crystal, space group, case, theory, remark, result, measured
alpha-cristobalite SiO2, P41212, "(001) surface, 5.3 Å film", MACE-MPA-0 (machine-learned potential), -, surface energy per unit area 1.90 J/m2, SiO2 (amorphous): mean surface energy 0.26 J/m² (siloxane (Si-O-Si) surface)
HfO2, P-3m1, -, PBE+D3(BJ), -, lattice parameter a 3.227 Å; c-axis lattice parameter 4.633 Å; crystallographic density Dx 8.365 g/cm^3; average nearest-neighbour interatomic distance 2.098 Å; mean interlayer spacing ⟨d⟩ 4.633 Å, HfO2 (phase not stated): density 10.108 g/cm³ (X-ray diffraction)
Al8As7Bi, Pmm2, -, DFT (PBEsol), -, calculated widest DOS gap near the Fermi level EF 0.496 eV; calculated E_LUMO − E_HOMO 0.496 eV, -
(010) Ta2O5 surface, Cmmm, 6.6 Å thick film, BLYP, -, surface energy per unit area 0.56 J/m2, -
MnFeGaBi, Pmn21, "(100) surface, 4.1 Å film", DFT (PBEsol), -, calculated energy gap 0.00 eV, -
InGaSSe, P-3m1, "sheet, 1 layer", PBE+D3(BJ), -, cleavage energy 0.30 J/m2, -
chalcostibite CuSbS2, Pnma, "(100) surface, 9.2 Å film", PBE+U, doubtful: it includes the strain energy of another functional's geometry, surface energy per unit area 0.30 J/m2, -
Tl2BiSbSe4, C2/m, -, DFT (PBEsol), -, shortest interatomic contact 2.883 Å, -